Computed values

clean NiAl(110) surface, S atom (bonded to 2 Ni and 2 Al of the surface) of reacted SF4 (split into S (on Al and Ni), 2 × F (on Al and Ni) and 2 × F (on Al)), at a coverage of 1.08/nm² | r²SCAN on r²SCAN+rVV10 geometries (remark: other products may be lower) | Bader charge on S in the ground state -1.09 e | QTAIM charge of S in the presence of the core hole, including the hole's charge -0.79 e | ΔN_Bader of the adsorbate (core-hole state minus ground state, overestimates charge transfer) 0.71
bixbyite indium(III) oxide, F-Mg pair (F_O–Mg_In), ground-state structure at each charge state q | DD-r²SCAN (remark: not checked against measurements) | (+/0) defect level above the top of the valence band 0.85 eV | pressure coefficient of the (+1/0) charge transition level with respect to the valence band edge -12 meV/GPa | d[EC − ε(+1/0)]/dP 47 meV/GPa
monolayer WSe2, etch step F2(g) → 2 F (together on 1 Se) (F2 breaking its F-F bond), in-plane supercell area: 1.51 nm2 | RPBE//r²SCAN+rVV10 (remark: not checked against measurements) | energy change from the separated reactants to the product -1.39 eV
isolated neutral Cr–Te atom pair, lowest state found, impact parameter b = 0, vs. Ecm | scalar-relativistic PBE0 (remark: not checked against measurements) | r_min at 1000 eV 0.614 Å | r_min at 3000 eV 0.4354 Å
Cu native-oxide surrogate, Cu2O(100) with 5.6 bridging OH per square nanometer, reaction Ru(tmm)(CO)3 → Ru(tmm)(CO)2* + CO (Ru(tmm)(CO)3 = tricarbonyl(trimethylenemethane)ruthenium) at a full inhibitor layer of butylphosphonic acid (bound by BuPO3H2 + OH* → PC4H10O3* + H2O; 5.6 per nm²), less one molecule per cell,, 1.43 nm² periodic slab model | HSE06-D3(BJ)//r²SCAN+rVV10 (remark: not checked against measurements; a structure isn't fully relaxed; a surface atom is drawn up, over an unknown barrier; from a constrained structure, not a true saddle; the reference layer relaxed to a lower form) | TS energy relative to separated reactants 3.64 eV | activation barrier relative to the adsorbed state 4.24 eV | change in transition-state energy due to the inhibitor (inhibited − uninhibited, most favorable site on each) 2.61 eV
aluminum nitride, Ga interstitial (Ga_i), in the most stable geometry along its diffusion pathway | HSE06 (remark: a rival form or path lies close; not checked against measurements) | charge-state +3 relaxation volume, Fermi level pinned to the valence band edge 11.1 Å^3 | relaxation volume ΔV_rel of the +3 charge state, Fermi energy at the conduction band edge 32.1 Å^3
unsupported (110) nanosheet comprising 6 cationic layers of t-Hf0.5Zr0.5O2 (P42/nmc), Miller indices referred to a 3.6 × 3.6 × 5.2 Å cell, alternating Hf and Zr planes, 1 O each replaced by 2 Cl per surface per 26 Å² cell | HSE06 on r²SCAN+rVV10 geometries (remark: not checked against measurements; the film left that phase as it relaxed, and what it became depends on the search; the k-mesh can miss a band edge) | ionisation energy (mean of both faces) 8.33 eV | electron affinity averaged over both surfaces 4.02 eV | calculated energy band gap (counting any surface states) 4.31 eV
amorphous indium gallium zinc oxide with an atomic ratio of In:Ga:Zn = 3:2:1, In atom (neighbours O at 2.11, 2.12, 2.17, 2.17 and 2.21 Å; nearest metal Ga at 3.06 Å; 2.15 Å from the defect) at an O vacancy (charge +1; the missing O was bonded to 1 In and 2 Ga; nearest metals In at 2.1 Å, Ga at 2.2 Å, Ga at 2.4 Å, Ga at 3.2 Å and In at 3.8 Å) | LAK on r²SCAN geometries (remark: a learned potential made the glass; this form is never the stable one in HSE06) | l = 0 component of the spin population in the atom's PAW augmentation sphere 0.002 electrons | l = 1 projected spin population in the atom's PAW augmentation sphere 0.002 electrons | d-orbital spin population in the atom's PAW sphere 0.003 electrons
Mo(NH2)F6* → Mo(NH2)F5* + F* on the Mo/N-terminated β-Mo2N(001) surface | r²SCAN+rVV10//rev-vdW-DF2 (remark: this method puts whole depositions too far uphill; may include the slab's own magnetism) | energy of reaction with all species adsorbed separately -1.08 eV
Y_Zr–V_O pair at the 180° domain wall lying in the (010) plane of the polar o-phase (Pca2₁) of ZrO2, tetragonal mode preserved across the wall, polar layers in registry, q = +1, defect pair at (0, 0, 0) and (0.25, -0.25, 0.25) in the nonpolar parent cell, 3-fold coordinated O site, one pair per 54 Å² of wall | PBEsol on r²SCAN+rVV10 geometries (remark: not checked against measurements; the defect's form is only metastable; uncorrected for its images' field, which can attract the wall) | energy difference between the two domains (absolute value) 0.048 eV
a shorted capacitor of tetragonal (P4mm) PbZr0.5Ti0.5O3 (001) between NiO2-ended LaNiO3(001) electrodes, 17 cation planes thick, ending in PbO, ordered alloy, cubic perovskite LaNiO3 strained to fit the film, abrupt single-domain model, planes counted from the interface that the polarization points away from | r²SCAN+rVV10 (remark: not checked against measurements; the electrode is strained by up to 5.1%) | average cation charge from Bader analysis in cation layer 7 1.40 e | average cation charge from Bader analysis in cation layer 8 2.47 e | average cation charge from Bader analysis in cation layer 9 1.40 e | average cation charge from Bader analysis in cation layer 10 2.47 e | average cation charge from Bader analysis in cation layer 11 1.40 e | average cation charge from Bader analysis in cation layer 12 2.46 e
α-cristobalite SiO2(101) with 4.9 single silanols per nm², etch step (*O)3Ti(OH) + HF(g) → (*O)3TiF + H2O(g) (HF replacing OH; Ti in place of the reacting Si atom), 1.63 nm² cell | rev-vdW-DF2//r²SCAN+rVV10 (remark: r2SCAN+rVV10 missed its lab check on barriers; a higher saddle may lie on the way; the saddle covers only a later part of the step; the saddle covers only part of the step) | backward barrier from the surface-bound products 0.20 eV
regular Al-O bond near the interface of Al2O3 on Ga-terminated GaAs(001), 1.2 Å into the amorphous Al2O3 from interface 1, the upper cation-terminated (001) face of GaAs against Al2O3, total charge 0, reaction: Al-O + HF → Al-F + H-O | RPBE (remark: one path at one site in one model; the bonds that change differ from those named; may include a change elsewhere in the stack; not checked against measurements) | Ea,rev 1.41 eV
amorphous indium gallium zinc oxide with an atomic ratio of In:Ga:Zn = 4:1:1, O atom (of a hydroxyl; neighbours In at 2.18 Å (which has 6 O), In at 2.18 Å (6 O), In at 2.27 Å (6 O); H at 0.980 Å; 0.98 Å from the defect) at interstitial H (charge -1; as a hydroxyl; nearest metals Zn at 2.3 Å, In at 2.5 Å, In at 2.6 Å, In at 2.6 Å and In at 2.8 Å) | r2SCAN (remark: such values missed their lab check; a learned potential made the glass; it may ionize in a larger cell; metals trap two of the electrons, and in HSE06 such forms are almost never as stable as charge +1) | ¹⁷O quadrupole coupling constant (C_Q) -6.39 MHz | quadrupole asymmetry parameter η 0.35
gaseous Si(nPr)⁺, singlet, cation of: propylsilicon | ωB97X-D3(BJ) | distance from central Si to ligand C 1.819 Å
gaseous Ti(SH), name: (sulfanyl)titanium | ωB97M-V//ωB97X-D3(BJ) (remark: the doublet is spin-contaminated, so the true gap may differ much) | doublet-state electronic energy with respect to the quartet state 0.27 eV
a-Al2O3 (7.2 OH/nm²), reaction O-H* + Ru(EtCp)2 → O-Ru(EtCp)* + EtCpH (Ru(EtCp)2 = bis(ethylcyclopentadienyl)ruthenium) at a full inhibitor layer of ethanol (bound by EtOH + OH* → C2H5O* + H2O; 5.4 per nm²), 1.11 nm² periodic slab model | ωB97M-V//r²SCAN+rVV10 (remark: not checked against measurements; a higher saddle may lie on the way; from a constrained structure, not a true saddle; one patch of a glass that a learned potential made; the slab has a lower form) | TS energy relative to separated reactants 3.70 eV | activation barrier relative to the adsorbed state 4.60 eV | change in transition-state energy due to the inhibitor (inhibited − uninhibited, most favorable site on each) 2.67 eV
a single Rh adatom on one layer of pseudomorphic Cu on Rh(111) | PBEsol (remark: the added element's arrangement is assumed) | energy change when the adatom swaps with a surface atom -1.223 eV
bare (111) face of copper, HfCl4 adsorbed on a full inhibitor layer of (dimethylamino)dimethyl(octyl)silane (bound by SiMe2(nOct)(NMe2) → SiC12H28N* + ½ H2; 1.3 per nm²), less one molecule per cell,, 1.48 nm² periodic slab model | rev-vdW-DF2//r²SCAN+rVV10 (remark: not checked against measurements) | E_ads of the molecule (negative = bound) -1.18 eV
monoclinic HfO2 (P21/c), interstitial F, net spin 1 μB at charge 0 and 0 μB at charge -1, in a metastable form at charge -1 | HSE06 | (0/-) defect level above the top of the valence band 1.73 eV | (0/-) defect level below the bottom of the conduction band 3.99 eV
GaAs:C (F-43m, N_C = 6.9×10²⁰ cm⁻³, 3.12% of As sites), periodically repeated neutral dopants, lattice constants fixed at the undoped r2SCAN values, no SOC | HSE06 on r²SCAN geometries (remark: this method missed its lab check) | calculated ΔEg on doping (host-like band edges) -0.183 eV
gas-phase dissociative ionization e⁻ + Ta(O)H(OiPr)2 → TaH(OiPr)2⁺ + O + 2 e⁻ | PBE0-D3(BJ)//ωB97X-D3(BJ) (remark: not checked against measurements) | 0 K thermochemical limit for the reaction 14.12 eV
amorphous indium gallium zinc oxide with an atomic ratio of In:Ga:Zn = 3:1:1, In atom (bonded to 5 O and 1 H; to 6 O without the defect; 1.91 Å from the defect) at an O vacancy holding one H (charge -1; as H on metal; the missing O was bonded to 2 In and 1 Zn; nearest metals In at 1.6 Å, In at 2.1 Å, In at 2.2 Å, Zn at 2.6 Å and Zn at 3.1 Å) | HSE06 on r²SCAN geometries (remark: such values missed their lab check, which had only other elements; a learned potential made the glass; it may ionize in a larger cell; metals trap two of the electrons, and in HSE06 such forms are almost never as stable as charge +1) | ¹¹⁵In quadrupolar coupling constant C_Q 299 MHz
OSG network (SiCOH) of composition Si27C18O45H54 with 1.5 silicon atoms per CH3 group, reaction Si-O + NH3 → Si-NH2 + H-O of one molecule with one Si-O bond, one bond chosen as representative, 1.63 Å long, coordination 3 O + 1 C at the attacked Si and 2 Si at the leaving O, angle at that O 148° | PBE0-D3(BJ) on r²SCAN+rVV10 geometries (remark: barely checked against measurements; the glass is a bond-switching model; probably about 0.2 eV too low, to judge by coupled cluster on molecules) | transition-state energy relative to the gas-phase molecule and pristine glass 1.76 eV | E_act with respect to the molecule's most favorable state next to the bond 1.92 eV